First-principles data

gold silicide (AuSi4) in Ccce | HSE03 | mean atomic volume: 16.1 Å³/atom
nickel selenide (Ni2Se3) in R-3, (0001)-plane biaxial strain: -0.5% | HSE06 | N(E) within ~0.2 eV of EF: 0.328 states/eV per atom
magnesium lead selenide (MgPbSe2) in I-42d | r2SCANh | calculated energy gap: 1.72 eV
Sc-Pd-Ga compound ScPdGa in Pnma | WC | calculated energy gap: 0.00 eV
Ti-Al compound Ti5Al11 in P4mm, +1.2% [110] uniaxial strain | MACE-MPA-0 (machine-learned potential) | mean atomic volume: 15.8 Å³/atom
magnesium carbide (MgC2) in P42/mnm, (001)-plane biaxial strain: +1.6% | PBEsol | optical absorption threshold at 10 per micron: 4.451 eV | power reflection coefficient at 589 nm: 15.56 % | n(589 nm): 2.303 | extinction coefficient k at 589 nm: 0.000 | n(193 nm): 1.718 | extinction coefficient k at 193 nm: 1.928
Ta-Ni compound Ta3Ni4 in I4/mmm, (110)-plane biaxial strain: -1.6% | EAM (force field) (remark: doubtful: it relaxed to a cell whose proportions differ from the given one's by over 8%) | mean atomic volume: 13.2 Å³/atom
C20H18N4 in P-1 | GW (G0W0 from r2SCAN) | calculated energy gap: 3.68 eV